Simulation summary

Formula  Symmetry  Case  Method  Remark  Highest Γ-point phonon frequency [cm-1]
CdSm2Y  P4mm  -  DFT-PBEsol  without LO-TO splitting  124
TlAg2PO4  I-42m  -  hybrid DFT (HSE06)  without LO-TO splitting  979
Ni3PtCa2  R-3m  -  DFT-PBEsol  without LO-TO splitting  253
CaTiPt2Ge  I-4m2  -  PET-OMat-S (machine-learned potential)  without LO-TO splitting  252
SnZrS2Se2  P-3m1  -  rVV10  without LO-TO splitting  316
Cu2InAlTe4  I-42m  -  DFT (r2SCAN)  without LO-TO splitting  326
RuZn2Ga  P63/mmc  -  PET-OMat-S (machine-learned potential)  without LO-TO splitting  255
NaKSe6At2  R3  -  PET-MAD-S 1.6 (machine-learned potential)  without LO-TO splitting  267
Al3P2As  Imm2  -  DFT-PBEsol  without LO-TO splitting  432
W5TaTi2  C2/m  under biaxial strain of +1.5% in the (001) plane  EAM (force field)  without LO-TO splitting  284
Al2LuN3  Imm2  -  hybrid DFT (HSE06)  without LO-TO splitting  709
Ga4InAs5  R3m  -  DFT (r2SCAN)  without LO-TO splitting  275
AgCuGa2Te3S  Cm  -  PET-MAD-S 1.6+D3(BJ) (machine-learned potential)  without LO-TO splitting  308
Ga4InSb5  R3m  external pressure of 3 GPa  DFT (r2SCAN)  without LO-TO splitting  236
CuFeN  P4/nmm  external pressure of 4 GPa  SevenNet-l3i5 (machine-learned potential)  without LO-TO splitting  658
Ta2CoAl3  R-3m  -0.5% uniaxial strain along [11-20]  DFT (r2SCAN)  without LO-TO splitting  562